Compound; Symmetry; System; Functional; Remark; Result
Al3InP4; P-43m; Sr at the In position, ordered alloy; DD-RSH-CAM; this method missed its lab check on levels; "zero-phonon line energy E_ZPL for capture of an electron by the defect with charge 0 1.78 eV; reorganization energy for electron capture by the q = 0 defect 0.26 eV; average vibrational quantum for electron capture by a centre of charge 0 32 meV; lower bound to the Huang-Rhys S factor for electron capture at a centre in charge state 0 8.1; classical electron capture barrier for charge state 0 2.20 eV; photoluminescence peak energy for radiative recombination of a conduction-band electron with the defect in charge state 0 1.52 eV"
HfSiO4 (hafnium orthosilicate); I41/amd; vanadium at the Hf position; DD-RSH-CAM; this method missed its lab check on levels; "ZPL position for hole capture by a center of charge -2 5.98 eV; d_FC (hole capture, initial charge state -2) 1.22 eV; mean phonon energy ħω for hole capture at q = -2 77 meV; S (Huang–Rhys, lower bound) for h⁺ capture at q = -2 15.8; classical barrier ΔE_b for non-radiative hole capture in the -2 charge state 4.63 eV; photoluminescence peak energy for radiative recombination of a valence-band hole with the defect in charge state -2 4.75 eV"
Al3InAs4; P-43m; Ir at the In position, ordered alloy; r²SCAN with HSE06 band edges; -; "ZPL position for hole capture by a center of charge -1 1.21 eV; d_FC (hole capture, initial charge state -1) 0.19 eV; mean phonon energy ħω for hole capture at q = -1 26 meV; S (Huang–Rhys, lower bound) for h⁺ capture at q = -1 7.3; classical barrier ΔE_b for non-radiative hole capture in the -1 charge state 1.34 eV; photoluminescence linewidth at 300 K for recombination of a valence-band hole with the defect in charge state -1 0.24 eV"
ZnMgO2; Pmc21; Sn at the Mg position, ordered alloy; r²SCAN with HSE06 band edges; "an unsure finite-size correction; a charge may not be stable"; "ZPL position for hole capture by a center of charge +1 2.71 eV; d_FC (hole capture, initial charge state +1) 0.71 eV; mean phonon energy ħω for hole capture at q = +1 68 meV; S (Huang–Rhys, lower bound) for h⁺ capture at q = +1 10.5; classical barrier ΔE_b for non-radiative hole capture in the +1 charge state 1.40 eV; photoluminescence linewidth at 300 K for recombination of a valence-band hole with the defect in charge state +1 0.56 eV"